Q: What does r2SCAN on HSE06 geometries give for Sn on Hf's site next to interstitial Li in monoclinic HfO2 [P21/c] (charge 0, spin 1/2, about C1 symmetry, nucleus: O with 2 Hf at 2.03 to 2.13 Å, 1 Sn at 2.14 Å and 1 Li at 2.22 Å, 2.14 Å from the atom with the most spin) (remark: this charge is never the stable one; the sign means little, as η is near 1)?
A: The CQ(¹⁷O) is 1.73 MHz.

Q: What does DFT-r2SCAN give for the Ca_Y–Ge_Y center in cubic yttrium sesquioxide [Ia-3] (charge 0, on the Y site with 6 O at 2.25 to 2.33 Å) (remark: such values missed their lab check)?
A: The ΔEB(O 1s) w.r.t. perfect bulk (initial-state approx., 1 atom, 1.0 Å from defect center) is 0.82 eV, the ΔEB(O 1s) w.r.t. perfect bulk (initial-state approx., 1 atom, 2.6 Å from defect center) is 1.01 eV, the initial-state O 1s BE shift vs. pristine bulk (one atom at 2.7 Å from the defect center, lower-valued of 2 distinct environments there) is -0.26 eV, the initial-state ΔEB(O 1s) w.r.t. perfect crystal (one atom at r = 2.7 Å from defect center, higher-valued of 2 site types at this r) is 1.01 eV, the ΔEB(O 1s) w.r.t. perfect bulk (initial-state approx., 1 atom, 2.9 Å from defect center) is -0.31 eV and the ΔEB(O 1s) w.r.t. perfect bulk (initial-state approx., 1 atom, 3.0 Å from defect center) is -0.22 eV.

Task: estimate the r2SCAN+rVV10//rev-vdW-DF2 result for the reaction RuCl2(CO)3* → RuCl2(CO)2* + CO* on Ru/Si-terminated CsCl-type RuSi(110) precovered with 6.2 CH3 per nm² (0.97 nm² cell) (remark: the same calculation in rev-vdW-DF2 missed its lab check on clean surfaces' barriers; the surface itself rearranges; the layer rearranges into a higher form than its reference, and a lower one may exist).
Answer: apparent activation energy relative to the gas-phase reactant -1.47 eV and transition-state destabilization relative to the clean surface, both energies referenced to the gas (positive = less stable) 1.42 eV

Q: What does PBEsol on HSE06 geometries give for interstitial C (charge +1; spin moment 1 μB; 1.1 Å into the amorphous SiO2 from the interface; nearest its centre are C at 0.0 Å, O at 1.1 Å and C at 1.3 Å) in a stack of SiO2 on a 4H-SiC(1-100) substrate (remark: atoms' shifts narrowly missed their lab check; one small model of the interface; includes a wider rearrangement of the stack; atoms move off their sites)?
A: The defect-induced initial-state Si 2p binding-energy shift averaged over 2 atoms 3.5 Å from the defect center is 0.59 eV and the initial-state contribution to the defect-induced C 1s binding-energy shift of an atom 3.6 Å from the defect's center is 0.48 eV.

Task: estimate the PBEsol with a finer k-mesh on r2SCAN+rVV10 geometries result for a shorted capacitor of wurtzite AlN (0001) between Al(111) electrodes (12 cation planes thick, fcc Al strained to fit the film, abrupt single-domain model) (remark: the same calculation in r2SCAN+rVV10 missed its lab check; an electrode reconstructed; includes any change in the interface's bonding).
Answer: change in electron barrier height on polarisation reversal (pointing away from the electrode minus towards it) -0.11 eV

Task: estimate the r2SCAN+rVV10 result for Na-doped m-ZrO2 (P21/c), 6.25 cat% Na, with 4.69% compensating O vacancies (stress-free, one quasi-random Zr30Na2O61 cell).
Answer: εr^S (static, mean) 18.8, lowest principal clamped static permittivity ε^S 16.1, intermediate principal static κ at fixed strain 19.6 and largest principal low-frequency dielectric constant, clamped (fixed strain) 20.6

Q: What does rev-vdW-DF2 give for the SiH4* → SiH3* + H* step on Si-terminated NbSi2(10-12) at a CH3 precoverage of 7.8 nm⁻² (1.53 nm² cell) (remark: the surface itself rearranges; the layer rearranges into a higher form than its reference, and a lower one may exist; may include a further rebuilding of the surface)?
A: The d(Si–H) at the transition state for the bond being cleaved is 2.11 angstrom, the magnitude of the imaginary vibrational wavenumber at the saddle point, slab kept rigid is 352 cm^-1, the total net Bader charge of the adsorbed species in the TS geometry is -0.65 e and the ZPE correction to Ea,fwd is -0.04 eV.

Q: What does r2SCAN+rVV10 give for the etch step (*Ge)2(*SiH)Ge• + CH2F2(g) → (*Ge)2(*SiH)GeF + CH2F(g) (the dangling bond taking F from CH2F2) on (2×1)-reconstructed Si0.5Ge0.5(100) surface with each dimer atom terminated by one hydrogen atom (1.22 nm² cell) (remark: its k-points omit Γ, so the gap may be too wide; one random arrangement of the alloy)?
A: The pre-reaction highest occupied energy level of the slab with respect to vacuum is -4.99 eV, the lowest unoccupied level of the slab relative to the vacuum level before reaction is -4.10 eV and the E_HOMO of the reacted slab (E_vac = 0, any gas product removed) is -5.38 eV.

Q: What does r2SCAN ΔSCF give for Si on B's site next to a vacancy of B in h-BN [P63/mmc] (at the measured lattice, charge -2, atom: Si with 4 N at 1.64 to 1.92 Å, part of the defect) (remark: such values missed their lab check; the frozen core may make Si's shifts 10 to 20% too large)?
A: The Si 2p BE shift referenced to the silicon-on-boron defect with charge +1 is -2.70 eV, the initial-state term of ΔEB(Si 2p) (reference: Si on the B site, defect charge +1) is -2.65 eV and the core-hole screening contribution to the Si 2p binding-energy shift with respect to substitutional Si_B with charge +1 is -0.05 eV.

Q: What does rev-vdW-DF2 give for substitutional Ga at a site 2.2 Å below the Ti(0001) surface (remark: this method missed its lab check on pure metals; magnetic, but relaxed without spin)?
A: The energy change on replacing one titanium atom with gallium drawn from gaseous GaH3 less 3/2 H2, the removed atom going to solid titanium is -2.48 eV and the energy of the impurity at this site relative to the same kind of site 4.5 Å deep (negative means more stable here) is 0.24 eV.

Task: estimate the PBEsol on HSE06 geometries result for a vanadium-on-hafnium substitution in hafnon (hafnium(IV) silicate) (charge -2, spin 3/2, about C2v symmetry, nucleus: V with 6 O at 2.12 to 2.22 Å, part of the defect and with the most spin) (remark: not checked against measurements).
Answer: quadrupole coupling constant e²qQ/h for ⁵¹V 2.70 MHz

Task: estimate the DFT-r2SCAN result for an In atom (neighbours O at 2.06, 2.07, 2.12, 2.16 and 2.17 Å; nearest metal In at 3.14 Å; 4.66 Å from the defect) at an O vacancy holding one H (charge 0; as H on metal; the missing O was bonded to 3 In and 1 Ga; nearest metals Ga at 1.8 Å, In at 2.3 Å, In at 2.5 Å, In at 2.8 Å and In at 3.5 Å) in amorphous InGaZnO_x (In/Ga/Zn molar ratio 10/1/1) (remark: a learned potential made the glass; it may ionize in a larger cell; this form is never the stable one in HSE06).
Answer: site-projected s spin magnetisation (PAW sphere) 0.003 electrons, np↑ − np↓ within the atomic PAW sphere 0.003 electrons and atomic d spin population ρd within the PAW radius 0.001 electrons

Q: What does optB88-vdW//rev-vdW-DF2 give for the reaction Ir(CH2CHCH2)(CO)3(g) + 7/4 O2(g) → Ir(s) + CH2CCH2(g) + 3 CO2(g) + 1/2 H2O(g) (remark: this method missed its lab check, putting depositions too far uphill)?
A: The ΔE_elec of reaction is -7.47 eV, the reaction free energy at 200 °C with each gas at 1 bar is -8.41 eV, the reaction free energy at 300 °C with each gas at 1 bar is -8.60 eV and the reaction free energy at 400 °C with each gas at 1 bar is -8.79 eV.

Q: What does PBEsol on r2SCAN geometries give for vacancy-mediated migration of beryllium in vanadium aluminium carbide (V2AlC) [P63/mmc] (on Al's site, paired with a vacancy of Al) (remark: not checked against measurements)?
A: The impurity–vacancy binding energy (positive if attractive) is -0.07 eV.

Task: estimate the DFT-HSE06 result for the point defect Vac_O in zirconium(IV) silicate (ZrSiO4) [I41/amd] (charge +1, spin 1/2, about Cs symmetry, nucleus: Zr with 7 O at 2.03 to 2.27 Å, 3.78 Å from the atom with the most spin) (remark: this charge is never the stable one; the isotropic part is numerically unsure by about 3 MHz; the isotropic part lacks core polarization).
Answer: ⁹¹Zr isotropic hyperfine coupling constant -9.82 MHz

Task: estimate the r2SCAN+rVV10 result for a surface Ti atom (bonded to 5 N, and to O of the adsorbate; level with the adsorbate-free surface's top heavy atom) beside intact adsorbed WOCl4 on clean TiN(100) (coverage 0.86 per nm²).
Answer: smallest bond length d(Ti–N) 2.10 angstrom, longest Ti–N bond 2.15 angstrom and bond length between surface Ti and adsorbate O 2.03 angstrom

Q: What does r2SCAN+rVV10 give for initially bare In0.5Ga0.5As(110), after adsorbing 2.7 Cl per nm² (1.46 nm² cell) (remark: a rebuilt layer, which a real surface needn't reach; the alloy is an ordered stand-in)?
A: The pre-modification mean Bader charge of surface In that becomes bonded to 1 added Cl is 0.79 e, the q_In from Bader analysis, averaged over surface In with 1 bonded added Cl, after modification is 0.96 e, the mean interatomic distance, prior to modification, along the In–As back bonds that stay intact, for surface In binding 1 added Cl is 2.636 angstrom and the mean interatomic distance along intact In–As back bonds in the modified surface, for surface In binding 1 added Cl is 2.584 angstrom.

Task: estimate the r2SCAN molecular dynamics result for a recoiling W atom in tungsten(IV) selenide (WSe2) (2H polytype, bonded to 6 Se, 150-atom cell at 0 K, at r2SCAN+rVV10's lattice, kicked about 3° off [-1010], 38° from pointing at a bonded neighbour, on a line that passes 1.6 Å from the W atom 2.9 Å ahead).
Answer: maximum excursion d_max of the primary knock-on atom (PKA) following a recoil of 6.91 eV 0.84 angstrom, maximum excursion d_max of the primary knock-on atom (PKA) following a recoil of 11.9 eV 1.19 angstrom, maximum excursion d_max of the primary knock-on atom (PKA) following a recoil of 17.2 eV 1.43 angstrom, maximum excursion d_max of the primary knock-on atom (PKA) following a recoil of 20.6 eV 1.55 angstrom, maximum excursion d_max of the primary knock-on atom (PKA) following a recoil of 24.8 eV 1.71 angstrom and maximum excursion d_max of the primary knock-on atom (PKA) following a recoil of 29.7 eV 2.71 angstrom

Task: estimate the LAK on r2SCAN geometries result for α-Ga2O3 (R-3c) doped with Cl on 2.08% of the O sites (1.3×10²¹ cm⁻³) (periodic array of neutral dopants, at the undoped r2SCAN lattice, no spin-orbit coupling) (remark: not checked against measurements).
Answer: free-electron-to-donor ratio n/ND 1

Q: What does DFT-HSE06 give for the Al_Si–S_O center in quartz (silicon(IV) oxide) [P3221] (in its lowest form at each charge) (remark: not checked against measurements)?
A: The algebraically smallest eigenvalue of Pij, the elastic dipole tensor, in the +1 charge state with EF at the valence-band edge (positive if the crystal expands) is -11.9 eV, the middle of the three eigenvalues of the elastic dipole P, charge state q = +1, Fermi level pinned at the VBM, P > 0 for expansion is 0.8 eV and the maximum eigenvalue of the elastic dipole tensor Pij for q = +1 and EF = E_VBM (positive = expansive) is 10.2 eV.

Q: What does ωB97M-V/C-PCM//B3LYP-D4 with no outer waters and a literature proton hydration energy give for aqueous-phase dissociation according to [Ce(C2H3O2)2(H2O)6]⁺ ⇄ H⁺ + [Ce(C2H3O2)2(OH)(H2O)3] + 2 H2O (ligand, in any protonation state: acetate) (remark: the same calculation in ωB97M-V/SMD missed its lab check)?
A: The acid dissociation constant (pKa) at 25 °C is 8.4.

Task: estimate the HSE06 on r2SCAN geometries result for an O atom (of a hydroxyl; neighbours Ga at 1.86 Å (which has 5 O), In at 2.28 Å (5 O); H at 0.973 Å; 0.97 Å from the defect) at interstitial H (charge +1; as a hydroxyl; nearest metals Ga at 2.5 Å, In at 2.9 Å, In at 2.9 Å, Ga at 3.0 Å and Ga at 3.2 Å) in amorphous In-Ga oxide (In:Ga = 1:2) (remark: such values missed their lab check; a learned potential made the glass; the structure isn't a minimum in HSE06).
Answer: ¹⁷O QCC (C_Q) 7.62 MHz and asymmetry ηQ of the quadrupole coupling tensor 0.75

Q: What does DFT-r2SCAN give for crystalline ZnTe (F-43m) containing 6.25 N_Te impurities per hundred Te sites (1.1×10²¹ cm⁻³) (periodic array of neutral dopants, at the undoped r2SCAN+rVV10 lattice) (remark: not checked against measurements)?
A: The change in the hole Fermi energy due to spin-orbit coupling (measured down from the valence band edge, rigid-band undoped host, same hole count) is 0.173 eV.

Task: estimate the r2SCAN-D4//ωB97X-D3(BJ) result for the gas-phase dissociative ionization e⁻ + WCl5(NHtBu) → WCl4(NHtBu)⁺ + Cl + 2 e⁻ (remark: not checked against measurements).
Answer: thermodynamic threshold energy at 0 K 9.87 eV

Task: estimate the ωB97X-D3(BJ) result for the formation of Ta(CH2)(CH3)2Cl2 and NH3 from Ta(CH3)3Cl2 and NH2 via gas-phase abstraction.
Answer: bond length r(C–H) (reactant 1, reacting bond) 1.10 angstrom, C-H Mayer BO (reacting bond, reactant 1) 0.93, Hirshfeld charge of Ta in the first reactant 0.68 e and Hirshfeld atomic charge of the carbon at the reaction centre in the first reactant -0.27 e

Q: What does DFT-r2SCAN give for a Ga atom (bonded to 5 O; 3.91 Å from the defect) at an O vacancy holding one H (charge +1; as H on metal; the missing O was bonded to 2 Ga and 2 Zn; nearest metals Ga at 1.7 Å, Ga at 2.2 Å, Zn at 2.5 Å, Zn at 2.5 Å and Zn at 2.9 Å) in non-crystalline Ga-Zn oxide of metal composition Ga:Zn = 2:1 (remark: not checked against measurements; a learned potential made the glass; without the cell's charged background, about 0.2 eV higher per unit of positive charge; with the core hole its sign may differ)?
A: The initial-state contribution to the Ga 1s binding energy shift from the average over Ga atoms in the defect-free film is -0.13 eV and the initial-state chemical shift of the Ga 1s XPS binding energy from the same atom's defect-free value is 0.10 eV.

Task: estimate the harmonic transition-state theory on r2SCAN+rVV10//rev-vdW-DF2 result for the reaction H2* → 2 H* on Al-terminated Al3Ti(110) precovered with 21.4 H per nm² (1.4 nm² cell) (remark: the same calculation in rev-vdW-DF2 missed its lab check on clean surfaces' barriers; the surface itself rearranges; the barrier may be too high, as the path starts above the reactants' lowest state; the layer rearranges into a higher form than its reference, and a lower one may exist; DFT didn't follow the whole path).
Answer: common logarithm of the rate constant of the back reaction in s⁻¹ per site, at 300 °C and unit coverages 3.0

Task: estimate the HSE06-D3(BJ) on r2SCAN+rVV10 geometries result for a bilayer of PtSSe (S-Pt-Se from the bottom) in AbC CbA stacking (sites lettered from the bottom, anions in capitals) (remark: not checked against measurements).
Answer: potential step (top vacuum minus bottom vacuum) 1507.4 mV

Q: What does DFT-PBEsol give for the band of the symmetric Sn-C stretch of CH3 bonded to Sn (one mode per cell) at the reacting site after the step O-SnMe3* + H2O → O-SnMe2(OH)* + CH4 (earlier: SnMe4 binds at O-H and loses Me as CH4) on amorphous InGaZnO4 surface with 6.9 OH groups per nm² (1.2 nm² cell) (remark: not checked against measurements; one small patch, and a learned potential made the glass; another conformer than in r2SCAN+rVV10; the product may have lower forms; rough, from few k-points)?
A: The total in-plane IR intensity per cell (both components added) is 2.0 km/mol.

Task: estimate the HSE06 band edges on the r2SCAN+rVV10 line-up result for a short-circuited TiN(111)/Hf0.5Zr0.5O2(001)/TiN(111) capacitor with N-terminated electrodes and monoclinic P21/c Hf0.5Zr0.5O2 (8 cation planes thick, ordered alloy, clamped to the polar phase's lattice, twofold axis a along the polar phase's long axis, rock-salt TiN strained to fit the film, abrupt single-domain model) (remark: this method missed its lab check; an electrode reconstructed).
Answer: average electron Schottky barrier of the top and bottom interfaces 2.29 eV and mean Schottky barrier for holes at the two interfaces 3.16 eV

Q: What does DFT-PBEsol give for diffusion of the interstitial C along the coincidence interface of Si-terminated CoSi2(111) with bcc Ta(110) (matched at 5:8 surface cells, rotated by 24.7°, Ta strained by 0.5% and -1.5%) (remark: the same calculation in r2SCAN missed its lab check; an idealized interface; the defect probably lies lower away from the interface; the defect's lowest form includes an antisite, and might come apart; some host atoms leave their sites in the lowest form)?
A: The segregation energy referenced to the identical defect in bulk CoSi2 (negative values favor segregation) is -2.86 eV.

Q: What does DFT-PBEsol give for diffusion of the pair of substitutional P and a vacancy on Rh sites along the Σ5 (310)[001] symmetric tilt grain boundary in CsCl-type RhAl (remark: not checked against measurements)?
A: The Em along [001] is 1.94 eV.